Computed values

HSE06 hybrid DFT run on pyrochlore In2Si2O7, silicon-site molybdenum, on 1 of 8 sublattice sites finished: a-axis length = 9.509 angstrom, mean dopant–neighbour distance over the 6 closest atoms = 1.990 angstrom, relative change in mean atomic volume = 3.110 %
rVV10 run on hexagonal GaTe [P63/mmc], Cl substituting for Ga, 1 in 16 finished: a-axis length = 4.148 angstrom, unit-cell edge length c = 17.06 angstrom, mean dopant–neighbour distance over the 4 closest atoms = 3.131 angstrom, relative change in mean atomic volume = 0.289 %